compound  case  method  remark  minimum segregation energy over all sites, relative to a substitutional site in bulk Rh (negative if bound) [eV]
Pd at the Σ11 (113)[1-10] symmetric tilt grain boundary in fcc Rh  one solute atom per 0.84 nm²  PBEsol  the same calculation in r2SCAN missed its lab check  -0.16